* SrAg5Se4 (space group Immm): PET-OMat-S (machine-learned potential) bulk elastic modulus 50 GPa
* (110) Na3BrI2 surface (space group I4/mmm), 6.3 Å film: HSE06 calculated minimum direct band gap 4.994 eV
* Cs2TeO3 (space group P3): PBEsol calculated widest band gap in the vicinity of the Fermi level 3.440 eV, calculated gap between the highest occupied and lowest unoccupied levels 3.440 eV
* In3GaTeS3 (space group Pm): HSE06 calculated widest band gap in the vicinity of the Fermi level 1.826 eV, calculated gap between the highest occupied and lowest unoccupied levels 1.826 eV